monoclinic Ag2Zn3Ga2 (100) (space group C2/m), 17.3 Å thick layer
functional: r2SCAN meta-GGA
density of states within about 0.2 eV of the Fermi level: 0.300 states/eV per atom

TaAu, (101)-oriented slab, approximately 8 Å thick, {221} in cubic notation
functional: WC
work function: 4.3 eV

tetragonal U2O2Te (101) (space group I4/mmm), 3.7 Å thick layer
functional: PBEsol+U
ionization potential: 2.6 eV

trigonal Mg6Ir2Ag (space group P-3m1)
functional: r2SCAN+rVV10
calculated band gap: 0.0 eV